Computed values

## cubic Sn3Sr (Pm-3m, #221)
PBEsol results
remark: doubtful
D(E) averaged from about 0.4 eV below to about 0.4 eV above EF: 0.487 states/eV per atom

## SrPd2Ge2 (I4/mmm)
PBEsol results
D(E) averaged from about 0.4 eV below to about 0.4 eV above EF: 0.543 states/eV per atom

## monoclinic CGe4Si7 (Cm, #8), Ge_i^{0} defect, 36-atom supercell
LDA results
D(E) averaged from about 0.4 eV below to about 0.4 eV above EF: 0.087 states/eV per atom

## trigonal W2C (P-31m, #162)
WC results
D(E) averaged from about 0.4 eV below to about 0.4 eV above EF: 0.564 states/eV per atom

## triclinic Si6C5Ge (P1, #1)
PBE+D3(BJ) results
D(E) averaged from about 0.4 eV below to about 0.4 eV above EF: 0.096 states/eV per atom

## monoclinic PtPd3Ge4 (Pm, #6)
WC results
D(E) averaged from about 0.4 eV below to about 0.4 eV above EF: 0.276 states/eV per atom

## Nb3W5 (Im-3m)
AM05 results
D(E) averaged from about 0.4 eV below to about 0.4 eV above EF: 0.490 states/eV per atom
mixing enthalpy (reference states: Nb and W, both in space group Im-3m): -57.35 meV per atom

## Hf2ZrCN (R3m), B substituting for C, 25% B
PBE results
D(E) averaged from about 0.4 eV below to about 0.4 eV above EF: 0.524 states/eV per atom